Calculated properties

| compound | space group | case | method | remark | result |
|---|---|---|---|---|---|
| zinc blende Si0.5Ge0.5 | F-43m | tantalum replacing silicon, ordered phase of the alloy, minimum-energy defect configuration at each q | HSE | not checked against measurements | change in formation energy at a hydrostatic volume change of -1.5% (charge -1, Fermi level at the valence band top) 92 meV; change in formation energy at a hydrostatic volume change of +1.5% (charge -1, Fermi level at the valence band top) -90 meV; change in formation energy at -2% biaxial strain in the (001) plane in the most favourable orientation (charge -1, Fermi level at the valence band top) 34 meV; change in formation energy at +2% biaxial strain in the (001) plane in the most favourable orientation (charge -1, Fermi level at the valence band top) -346 meV; change in formation energy at -1% strain under uniaxial stress along [110] in the most favourable orientation (charge -1, Fermi level at the valence band top) -37 meV; change in formation energy at +1% strain under uniaxial stress along [110] in the most favourable orientation (charge -1, Fermi level at the valence band top) -82 meV |
| methylated amorphous SiO2 (a model of SiOCH), with 2.8 Si-CH3 and 1.4 OH per nm² | - | butyltrihydroxysilane adsorbed, 1.45 nm² cell, gas at 10 Pa | transition-state theory on ωB97M-V//r2SCAN+rVV10 | not checked against measurements; one patch of a glass that a learned potential made; the slab may have a lower form | log10 of the equilibrium fractional coverage by the intact molecule, ignoring reactions (250 °C) -5.3 |
| an O vacancy near the interface of amorphous Al2O3 on amorphous InGa3Zn2O8 | - | 1.7 Å into the amorphous InGa3Zn2O8 from interface 2, total charge +1, reaction: H in the O vacancy → the vacancy + H on a nearby anion | HSE | one path at one site in one model; an end point may not be fully relaxed; not checked against measurements | forward barrier 1.75 eV |
| single H atom bound to the Co/Si-terminated CoSi(100) slab already carrying 12.8 extra Si adatoms per nm² | - | 1.56 nm² surface supercell | optB88-vdW//rev-vdW-DF2 | the same calculation in rev-vdW-DF2 missed its lab check on clean surfaces; the clean surface's cell may differ in width | change in adsorption energy from the clean surface (positive if weaker) -0.43 eV |
| InGaZnO4 (amorphous, quench rate = 270 K/ps) | - | O atom (bonded to 2 In, 1 Ga and 1 Zn; 3.95 Å from the defect) at an O vacancy holding two H (charge 0; as two H on metals; the missing O was bonded to 3 Zn; nearest metals Zn at 1.6 Å, Zn at 2.1 Å, Zn at 2.3 Å, Zn at 3.1 Å and In at 3.7 Å) | r²SCAN | such values missed their lab check; a learned potential made the glass | quadrupole coupling C_Q of ¹⁷O -3.09 MHz; field-gradient asymmetry η 0.76 |
| bare Ru(0001) surface | - | reaction Hf(MeCp)2Me(OMe) → C14H19HfO* + H* (by C-H scission; Hf(MeCp)2Me(OMe) = methoxo(methyl)bis(methylcyclopentadienyl)hafnium) at a full inhibitor layer of trimethoxy(propyl)silane (bound by Si(nPr)(OMe)3 → SiC6H15O3* + ½ H2; 1.9 per nm²), 1.57 nm² slab cell, gas phase at 10 Pa | transition-state theory on r2SCAN+rVV10 | not checked against measurements; a product has no bond to the surface, and might desorb; with estimated vibrations | log10 of the reverse rate constant in s⁻¹ (250 °C) 4.1 |
| the aqueous half-reaction [VO(OH)(H2O)4]⁺ + H⁺ + e⁻ ⇌ [V(OH)2(H2O)4]⁺ | - | - | ωB97M-V/C-PCM//B3LYP-D4 with no outer waters | the same calculation in ωB97M-V/SMD missed its lab check | standard reduction potential vs SHE 0.66 V |
| In-Ga-O in the amorphous phase (In:Ga at. ratio 1:1) | - | Ga atom (bonded to 4 O; 1.83 Å from the defect) at an O vacancy (charge +2; the missing O was bonded to 1 In and 2 Ga; nearest metals Ga at 1.7 Å, Ga at 1.8 Å, In at 2.1 Å, Ga at 3.0 Å and Ga at 3.2 Å) | r²SCAN | such values missed their lab check; a learned potential made the glass; the sign means little, as η is near 1 | quadrupole coupling C_Q of ⁷¹Ga -12.5 MHz; field-gradient asymmetry η 0.95 |
| bare Cu(111) surface | - | reaction Hf(NMe2)4 → C8H23HfN4* + H* (by C-H scission; Hf(NMe2)4 = tetrakis(dimethylamido)hafnium) at a full inhibitor layer of butanethiol (bound by BuSH → C4H9S* + ½ H2; 6.1 per nm²), less one molecule per cell,, 1.48 nm² surface unit cell | optB88-vdW//r2SCAN+rVV10 | not checked against measurements; a product has no bond to the surface, and might desorb | reaction energy (from the separated reactants to the adsorbed products) 0.52 eV |
| interstitial Na in amorphous Al2O3 | - | Fermi energy at midgap | HSE06 on r2SCAN geometries | not checked against measurements; a learned potential made the glass | most stable charge state 1 e |
| amorphous C96H54 (a-C:H, [H] = 36 at.%) | - | one He atom, diffusion bottleneck in a single cell, its center 1.75 Å from the closest atom of the guest-free glass, closest contact d(He–H) = 1.84 Å | rev-vdW-DF2 on r2SCAN+rVV10 geometries | not checked against measurements; the glass is a bond-switching model | barrier to permeation (highest point of the easiest path through the glass, relative to the free gas) 0.26 eV; barrier to diffusion (highest point of the easiest path through the glass, relative to the lowest site) 0.32 eV |
| CH3NCH2 adsorbed on Si-terminated tetragonal MoSi2(112) precovered with 1.6 N(CH3)2 per nm² | - | 1.24 nm² surface supercell | rev-vdW-DF2 | - | net Bader charge on the adsorbate -1.32 e; work function change on adsorption -0.21 eV; highest harmonic wavenumber of the adsorbate 2982 cm-1 |
| CH3C(CH2)NH2 adsorbed on Co(0001) | - | - | RPBE//rev-vdW-DF2 | the same calculation in rev-vdW-DF2 missed its lab check | adsorption energy (negative if bound) -0.12 eV; formation energy (against CH4(g), NH3(g) and H2(g)) 3.52 eV |
| gas-phase reaction SbH2(OH) → SbH + H2O | - | - | ωB97M-V//PBE0-D3(BJ) | not checked against measurements | reaction enthalpy at 298 K 85.0 kJ/mol; Gibbs energy of reaction at 298 K and 1 bar 47 kJ/mol; Gibbs energy of reaction at 500 K and 1 bar 22 kJ/mol; Gibbs energy of reaction at 700 K and 1 bar -4 kJ/mol |
| a-Al2O3 slab with 7.2 surface OH per nm² | - | reaction O-H* + Mo(PhEt)2 → O-Mo(PhEt)(PhEt·H)* (Mo(PhEt)2 = bis(ethylbenzene)molybdenum) at a full inhibitor layer of aniline (bound by aniline + OH* → C6H6N* + H2O; 4.5 per nm²), 1.11 nm² slab cell, gas phase at 10 Pa | transition-state theory on HSE06-D3(BJ)//r2SCAN+rVV10 | not checked against measurements; a structure isn't fully relaxed; a surface atom is drawn up, over an unknown barrier; crowded by its periodic images; from a constrained structure, not a true saddle; one patch of a glass that a learned potential made; the slab has a lower form; with estimated vibrations | log10 of the rate constant of the reaction from the adsorbed state in s⁻¹ (250 °C) -81.7 |
| gaseous SbHBr2 | - | name: dibromohydridoantimony | ωB97X-D3(BJ) | - | harmonic wavenumber (mode 1 of 6 in ascending order) 85 cm-1; harmonic wavenumber (mode 2 of 6 in ascending order) 270 cm-1; harmonic wavenumber (mode 3 of 6 in ascending order) 274 cm-1; harmonic wavenumber (mode 4 of 6 in ascending order) 628 cm-1; harmonic wavenumber (mode 5 of 6 in ascending order) 646 cm-1; harmonic wavenumber (mode 6 of 6 in ascending order) 2009 cm-1 |
| two-atom system of uncharged Ga and Nb in free space | - | lowest state found, classical two-body scattering using the repulsive portion of V(R), COM collision energy | scalar-relativistic Hartree-Fock | not checked against measurements | momentum-transfer cross section (at 100 eV) 4.37 Å²; momentum-transfer cross section (at 300 eV) 2.64 Å²; momentum-transfer cross section (at 1000 eV) 1.43 Å²; momentum-transfer cross section (at 3000 eV) 0.769 Å² |
| unsupported (001) nanosheet comprising 4 cationic layers of orthorhombic Pca21-Hf0.5Zr0.5O2 | - | polarization along c, alternating Hf and Zr planes, 1×2 supercell, 1 O²⁻ moved from the negative to the positive surface per 53 Å² cell | r2SCAN+rVV10 | not checked against measurements; it may have no barrier to the lower form; rough, as the bare film leaves this phase; only metastable | energy change from the bare film (per pair of charges put on the faces, negative if favorable) 2.971 eV |
| Si | - | germanium–fluorine complex (Ge_Si–F_i), net charge -1 e | r²SCAN | such values missed their lab check; one k-point can split like atoms by about 0.3 eV; the frozen core may make Si's shifts 10 to 20% too large | initial-state Si 2p binding-energy shift from the perfect crystal (mean over 3 atoms 6.0 Å from the defect's centre) -0.37 eV |
| zircon-type ZrSiO4 | - | missing oxygen atom, charge +2, atom: Zr with 7 O at 2.01 to 2.29 Å, 2.3 Å from the defect | HSE06 ΔSCF on r2SCAN geometries | such values missed their lab check, which had only other elements | core-level Zr 3d binding-energy shift (relative to the perfect crystal) 0.77 eV |
| amorphous Ga-Zn oxide (Ga:Zn = 5:1) | - | O atom (bonded to 2 Ga and 1 Zn; 2.82 Å from the defect) at an O vacancy (charge 0; the missing O was bonded to 3 Ga; nearest metals Ga at 1.5 Å, Ga at 1.9 Å, Ga at 2.5 Å, Ga at 3.1 Å and Ga at 3.5 Å) | r²SCAN | such values missed their lab check; a learned potential made the glass | quadrupole coupling C_Q of ¹⁷O 5.10 MHz; field-gradient asymmetry η 0.11 |
| the 180° domain wall on (010) in polar orthorhombic (Pca21) ZrO2 | - | with the tetragonal pattern kept and the polar layers in register, strained across the polar axis by -3% along a and 0% along b | GGA-PBEsol | not checked against measurements; the wall didn't survive in r2SCAN+rVV10; the cell's two walls differ; the step's two ends differ | barrier for the whole wall to move one step (with oxygen staying in its cation tetrahedron) 29.4 mJ/m² |
| α-Si3N4 | - | gold replacing silicon, substitutional on Wyckoff letter c (multiplicity 6), nitrogen coordination number 4, mean neighbour distance 1.74 Å | r²SCAN | - | distance from the Au atom to its nearest neighbour, N (charge +2) 1.91 Å; displacement of the Au atom from the lattice site (charge +2) 0.32 Å; distance from the Au atom to its nearest neighbour, N (charge 0) 2.00 Å; displacement of the Au atom from the lattice site (charge 0) 0.34 Å; distance from the Au atom to its nearest neighbour, N (charge -2) 2.02 Å; displacement of the Au atom from the lattice site (charge -2) 0.44 Å |
| lone Co adatom on 1.5% biaxially compressed Mo(110) | - | - | transition-state theory on r2SCAN+rVV10 | not checked against measurements; functionals disagree on its spin | rate per path of hopping in the easiest direction (25 °C) 1.4e+06 s⁻¹; rate per path of hopping in the easiest direction (100 °C) 2.5e+07 s⁻¹; rate per path of hopping in the easiest direction (250 °C) 6.9e+08 s⁻¹; rate per path of hopping in the easiest direction (400 °C) 4.3e+09 s⁻¹ |
| gas-phase reaction La(OEt)3 → La(OEt)2 + OEt | - | - | a collision-limit estimate on r2SCAN-D4//PBE0-D3(BJ) | not checked against measurements | log10 of an upper bound on the high-pressure rate constant in s⁻¹ (200 °C) -27.9; log10 of an upper bound on the high-pressure rate constant in s⁻¹ (300 °C) -19.7; log10 of an upper bound on the high-pressure rate constant in s⁻¹ (400 °C) -13.9 |
| gas-phase reaction NiCl2(PMe3)2 → NiCl(PMe3)2 + Cl | - | - | a collision-limit estimate on ωB97M-V//PBE0-D3(BJ) | not checked against measurements; a ground state's spin is unsure | log10 of an upper bound on the high-pressure rate constant in s⁻¹ (200 °C) -18.0; log10 of an upper bound on the high-pressure rate constant in s⁻¹ (300 °C) -11.7; log10 of an upper bound on the high-pressure rate constant in s⁻¹ (400 °C) -7.3 |
| reaction CHC* + O* → C2* + OH* on the Ni(111) surface | - | - | harmonic transition-state theory on RPBE//rev-vdW-DF2 | - | log10 of the forward rate constant in s⁻¹ (200 °C, per site at unit coverages) -2.5; log10 of the forward rate constant in s⁻¹ (300 °C, per site at unit coverages) 0.3; log10 of the forward rate constant in s⁻¹ (400 °C, per site at unit coverages) 2.3; log10 of the backward rate constant in s⁻¹ (300 °C, per site at unit coverages) 6.6 |
| the gas-phase reaction MoF4Cl → MoF4 + Cl | - | - | a collision-limit estimate on CCSD(T)//PBE0-D3(BJ) | not checked against measurements | log10 of an upper bound on the high-pressure rate constant in s⁻¹ (200 °C) -10.9; log10 of an upper bound on the high-pressure rate constant in s⁻¹ (300 °C) -6.1; log10 of an upper bound on the high-pressure rate constant in s⁻¹ (400 °C) -2.7 |
| reactant-side complex on the gas-phase pathway from Al(CH3)3 + cyclo[NHSiH2NHSiH2] to Al(NHSiH2NHSiH2CH3)(CH3)2 | - | singlet; second reactant: a molecular model of a silazane ring of two Si; surface modeled: silicon nitride | ωB97X-D3(BJ) | - | Al-C distance (bond that the reaction breaks) 1.98 Å; Al-C Mayer bond order (bond that the reaction breaks) 1.03; Si-N distance (bond that the reaction breaks) 1.79 Å; Si-N Mayer bond order (bond that the reaction breaks) 0.91; Al-N distance (bond that the reaction forms) 2.06 Å; Al-N Mayer bond order (bond that the reaction forms) 0.45 |
| wz-AlN:Zn,Si with 12.5% Zn and 12.5% Si as percentages of all cation sites | - | unstressed single-domain crystal, disorder represented by a single Al36Zn6Si6N48 quasirandom cell | LDA | not checked against measurements | piezoelectric constant e33 1.41 C/m²; piezoelectric constant e31 -0.62 C/m²; piezoelectric constant e15 -0.37 C/m²; piezoelectric constant e31,f of a clamped film -1.04 C/m² |
| bare W(110) surface | - | reaction SiH2I2 → SiH2I* + I* at a full inhibitor layer of aniline (bound by aniline → C6H6N* + ½ H2; 2.0 per nm²), less one molecule per cell,, 1.48 nm² slab cell, gas phase at 10 Pa | transition-state theory on optB88-vdW//r2SCAN+rVV10 | not checked against measurements; an upper limit; with estimated vibrations | log10 of the reaction probability per collision (400 °C) 0.0 |
| an O vacancy near the interface of HfO2/SiO2 on Si(001) | - | 0.3 Å into the Si from interface 1, the upper (001) face of Si against SiO2, total charge 0, reaction: Si-Si + HF → Si-F + H-Si | HISS + transition-state theory with a kT/h prefactor | one path at one site in one model; more than one step, with one saddle converged; not checked against measurements | log10 of the zero-point-corrected forward rate per second (at 125 °C) -3.3; log10 of the zero-point-corrected forward rate per second (at 400 °C) 3.6; log10 of the zero-point-corrected reverse rate per second (at 125 °C) -10.0; log10 of the zero-point-corrected reverse rate per second (at 400 °C) -0.4 |